Simulation summary

Compound & Space group & Case & Theory & Remark & Log10 of the vacancies per host atom needed to trap half of the N (100 °C) & Log10 of the vacancies per host atom needed to trap half of the N (400 °C) & Log10 of the vacancies per host atom needed to trap half of the N (800 °C) \\
\hline
HfB$_2$ & P6/mmm & one N atom captured by the B monovacancy & r2SCAN+rVV10 on rescaled r2SCAN geometries & not checked against measurements & -40.4 & -22.7 & -14.5 \\